First-principles data

Calculations on the reaction In-O-H* + ZnEt2 → In-O-ZnEt* + C2H6 (next cycle's ligand exchange; following O-H* + InMe3 → O-InMe2* + CH4 and then O-InMe2* + H2O → O-InMe(OH)* + CH4 and then O-InMe(OH)* + H2O → O-In(OH)2* + CH4; the grafted In is bonded to one O and one OH of the surface) on α-cristobalite SiO$_{2}$(101) with a single-silanol surface concentration of 4.9 × 10¹⁴ cm⁻² (1.63 nm² supercell) with RPBE//r2SCAN+rVV10 (remark: not checked against measurements; the starting surface has a lower form) yield a binding energy of the reactant to the surface (negative if bound) of 0.23 eV.
With DFT-r2SCAN, we obtain for HfO$_{2}$:Ca (Pca2₁, 6.25% cation-site substitution, 3.12% of O sites vacant for charge balance) (film orientation (111), biaxial strain -2%, one Hf$_{30}$Ca$_{2}$O$_{62}$ SQS, switching path: uniform, via Pbcm, oxygen through the cation planes) (remark: not checked against measurements) an energy barrier for polarization reversal of 149.8 meV per formula unit, an E$_{reversed}$ − E$_{initial}$ (dopants fixed in place) of 1.2 meV per formula unit and a ½ΔP on switching, c-axis component of 64.8 μC cm⁻².
With r2SCAN+rVV10//rev-vdW-DF2, we obtain for SiH$_{3}$SiH$_{2}$SiH$_{2}$ adsorbed on the Cl-precovered (8.5 nm⁻²), Co/Si-terminated CoSi(100) surface (surface cell area 1.17 nm²) (remark: the same calculation in rev-vdW-DF2 missed its lab check on clean surfaces; the surface itself rearranges; the layer rearranges into a higher form than its reference, and a lower one may exist; the slab's lower magnetic state isn't used) an energy of formation from SiH$_{4}$(g) and H$_{2}$(g) of 0.55 eV.
With rev-vdW-DF2, we obtain for the reaction SiH3CH3* → CH3* + SiH3* on Si-terminated tetragonal MoSi2(112) precovered with 12.1 O per nm² (1.24 nm² cell) (remark: this method missed its lab check on clean surfaces' barriers; the layer has a lower arrangement that the search missed; the surface itself rearranges; may include a further rebuilding of the surface; only an estimate, as no saddle converged; it binds differently on the clean surface) a transition-state destabilization relative to the clean surface, both energies referenced to the gas (positive = less stable) of -0.23 eV.
Calculations on the dissociation of adsorbed IrCl(CO)$_{3}$ into adsorbed Ir(CO)$_{3}$ and adsorbed Cl on the Si-terminated (011) surface of IrSi (b < a < c setting) precovered with 10.2 H per nm² (surface cell area 1.57 nm²) with r2SCAN+rVV10//rev-vdW-DF2 (remark: the same calculation in rev-vdW-DF2 missed its lab check on clean surfaces' barriers; the layer rearranges into a higher form than its reference, and a lower one may exist) yield a barrier height from the adsorbed reactant to the transition state of 0.46 eV and a transition-state destabilization relative to the clean surface, both energies referenced to the gas (positive = less stable) of 1.14 eV.
With ωB97X-D3(BJ), we obtain for the gas-phase reaction WCl5 + cyclo[OSiH2OSiH2OSiH2OSiH2] → W(OSiH2OSiH2OSiH2OSiH2Cl)Cl4 (second reactant: a molecular model of a siloxane ring of four Si; surface modeled: silica) a R_W–Cl (reacting bond in reactant 1) of 2.30 Å, a Mayer bond index for the W-Cl bond that reacts in the first reactant of 1.10, a net charge on the W atom in reactant 1 by Hirshfeld partitioning of 0.51 e, a reacting Si-O bond distance in reactant 2 of 1.63 Å, a Si–O Mayer bond order in the second reactant (reacting bond) of 1.12 and a Hirshfeld charge of the reacting Si atom in the second reactant of 0.5 e.
Calculations on the reaction SiO* → O* + Si* on Si-terminated Mo3Si(110) precovered with 11.8 O per nm² (1.35 nm² cell) with RPBE//rev-vdW-DF2 (remark: the layer has a lower arrangement that the search missed; the barrier may be too high, as the path starts above the reactants' lowest state; the saddle has no imaginary mode on a rigid slab; the surface itself rearranges; the layer rearranges into a higher form than its reference, and a lower one may exist) yield a transition-state destabilization relative to the clean surface, both energies referenced to the gas (positive = less stable) of 1.04 eV.
With DFT-r2SCAN, we obtain for the magnesium–silicon complex (Mg$_{C}$–Si$_{C}$) in cubic carbon in Fd$\bar{3}$m (ground-state structure at each charge state q) a lowest eigenvalue of the elastic dipole tensor in charge state 0 (positive for lattice expansion) of 11.0 eV, a P$_{2}$ (q = 0), elastic dipole tensor eigenvalue with P$_{1}$ ≤ P$_{2}$ ≤ P$_{3}$ (positive for expansion) of 59.9 eV and a maximum eigenvalue of the elastic dipole tensor P$_{ij}$ for q = 0 (positive = expansive) of 59.9 eV.
Calculations on C on Si's site near the interface of SiO2 on Si(001) (model 3) (site in the amorphous SiO$_{2}$ film, 1.4 Å off interface 2, CN = 4 (O)) with HISS (remark: one site in one model; one charge is only metastable; the same calculation in HSE06 missed its lab check) yield an E(0/-1) − E$_{V}$, with E$_{V}$ of Si of 3.01 eV.
With HSE06 ΔSCF on r2SCAN+rVV10 geometries, we obtain for a surface O atom (bonded to Hf, and to W of the adsorbate; 0.1 Å above the adsorbate-free surface's top heavy atom) beside reacted WCl6 (split into Cl5W (on Hf and O) and Cl (on Hf)) on a-HfO$_{2}$ (6.7 OH/nm²) (areal coverage of 0.84 per square nanometer) (remark: its lab check passed, but had no case like this; one small patch, and a learned potential made the glass; other products may be lower; less sure, as electrons probably drifted into a level that the hole pulls down) an O 1s binding energy (referenced to the vacuum level of the adsorbate-free surface, calibrated to one measured line) of 536.44 eV and an oxygen 1s core-electron binding energy shift (ΔCEBE) from the same level in the substrate of 2.09 eV.
With DFT-HSE06, we obtain for an aluminum atom occupying a silicon lattice site in tetragonal zirconium silicate in I4$_{1}$/amd (total magnetic moment 2 μB for q = +1 and 1 μB for q = 0) (remark: the same atoms are lower as another defect; such values missed their lab check) an effective phonon energy ħΩ in charge state +1, along the +1/0 configuration coordinate of 34 meV, a reorganization energy in charge state 0, from the optimized geometry of charge state +1 of 1.01 eV, a S (q = 0, from the q = +1 geometry) of 21, an effective phonon energy ħΩ in charge state 0, along the +1/0 configuration coordinate of 40 meV and a photoluminescence linewidth at 0 K for recombination of a conduction-band electron with the defect in charge state +1 of 0.47 eV.
Calculations on an O atom (bonded to 4 Ga; to 3 Ga without the defect; 3.82 Å from the defect) at an O vacancy (charge +2; the missing O was bonded to 3 Ga; nearest metals Ga at 1.7 Å, Ga at 2.1 Å, Ga at 2.8 Å, Ga at 3.1 Å and Ga at 3.6 Å) in non-crystalline Ga$_{2}$O$_{3}$ with HSE06 on r2SCAN geometries (remark: such values missed their lab check; a learned potential made the glass; includes a lasting rearrangement of the glass) yield a ¹⁷O quadrupole coupling constant (C_Q) of 3.62 MHz.
Calculations on the gas-phase abstraction Ru(cymene)(chd) + OH → Ru(cyclo[C(CH(CH2)(CH3))CHCHC(CH3)CHCH])(chd) + H2O (chd: 1,3-cyclohexadiene, cymene: p-cymene) with r2SCAN-D4//ωB97X-D3(BJ) (remark: the same calculation in ωB97M-V missed its lab check on transition metals' reaction enthalpies) yield an enthalpy of reaction at 298 K of -76.5 kJ/mol.
With DFT-r2SCAN, we obtain for Ca-Si co-doped wurtzite AlN with 16.7% Ca and 16.7% Si on the cation sites ((0001) thin film, in-plane biaxial strain +2%, one Al$_{32}$Ca$_{8}$Si$_{8}$N$_{48}$ quasirandom supercell, homogeneous ferroelectric switching along the path through the planar h-BN-like configuration) (remark: not checked against measurements) an energy barrier for polarization reversal of 373.9 meV per formula unit, an E$_{reversed}$ − E$_{initial}$ (dopants fixed in place) of -5.4 meV per formula unit and a ½ΔP on switching, c-axis component of 118.7 μC cm⁻².
With r2SCAN+rVV10, we obtain for one Kr atom in glassy MgSiO$_{3}$ (at rest in the lowest-energy site of one cell, centered 2.3 Å from the nearest atom of the pristine glass, shortest contact Kr–O 2.71 Å) (remark: a learned potential made the glass) a harmonic wavenumber ν̃ of the highest-frequency guest mode in a rigid glass matrix of 180 cm-1, a harmonic wavenumber ν̃ of the 2nd highest guest mode in a rigid glass matrix of 90 cm-1 and a rigid-host harmonic frequency ω of guest mode 3 (in descending order of frequency) of 60 cm-1.
Calculations on the reaction CH$_{3}$CH$_{2}$I* → CH$_{2}$CH$_{2}$I* + H* on Ru(0001) precovered with 2.9 TMM per nm² (1.02 nm² cell, tmm: trimethylenemethane) with harmonic transition-state theory on RPBE//rev-vdW-DF2 (remark: further bonds break past the saddle) yield a log10 of the reactive sticking probability at 300 °C, assuming no blocking by the layer of -25.3.